Computed values

r2SCAN + SOC predicts that holes in BaAg2MgV2O8 (P-3) has a thermoelectric power (TEP) at 900 K with doping of 1e+18 per cubic centimetre of 866 uV/K, a thermoelectric power (TEP) at 900 K with doping of 1e+19 per cubic centimetre of 668 uV/K, a thermoelectric power (TEP) at 900 K with doping of 1e+20 per cubic centimetre of 470 uV/K and a thermoelectric power (TEP) at 900 K with doping of 1e+21 per cubic centimetre of 270 uV/K.
HSE06 + SOC gives electrons in the conduction band of α-SrCN$_2$ a thermoelectric power (TEP) at 900 K with doping of 1e+18 per cubic centimetre of -586 uV/K, a thermoelectric power (TEP) at 900 K with doping of 1e+19 per cubic centimetre of -388 uV/K, a thermoelectric power (TEP) at 900 K with doping of 1e+20 per cubic centimetre of -198 uV/K and a thermoelectric power (TEP) at 900 K with doping of 1e+21 per cubic centimetre of -60 uV/K.